Computed values

Formula	Space group	Theory	Average volume per atom [Å3/atom]
Nb4Co2K2O13	C2/m	PBE+U	14.4